Calculated properties

Cr3Fe7Ni2Pd2 (P4mm, #99) by SevenNet-0 (machine-learned potential) => G_VRH 48.52 GPa, E_Hill 132.6 GPa, elastic stiffness constant C11 268.5 GPa, elastic stiffness constant C12 56.87 GPa, elastic stiffness constant C13 176.8 GPa, elastic stiffness constant C33 215.3 GPa
LaRhH6 (R-3m, #166) by optB86b-vdW => mh* (harmonic average over directions) 0.427 m0
chromium monoselenide (P6_3/mmc, #194) by HSE06 hybrid DFT => total magnetic moment per atom 2.00 μ_B/atom
B2SbAs (Cm, #8), +1% strain applied along the [100] axis by WC => volume 16.1 Å^3/atom
Rb2VF4 (I4/mmm, #139), UUD spin structure by DFT-LDA => total magnetic moment per atom 0.14 μ_B/atom
La2RuGa10 (I4/mmm) by SOGGA => density of electronic states g(E) within roughly 0.4 eV on either side of the Fermi level 0.362 states/eV per atom
Ni2AgCuIn8 (P422, #89) by DFT (PBEsol) => frequency of the lowest Γ-point optical mode (negative values denote imaginary frequencies) 58.47 cm^-1
tungstia (P-42_1m, #113) by DFT-LDA => calculated band gap 1.11 eV; vs measured: WO3 (P21/c): band gap = 2.7 eV (indirect)